Q: What does DFT (PBE) give for the indium silver oxide InAgO in P4/mmm?
A: The density of states within about 0.2 eV of the Fermi energy is 0.167 states/eV per atom and the average electron speed at the Fermi level is 6.978 10⁵ m/s.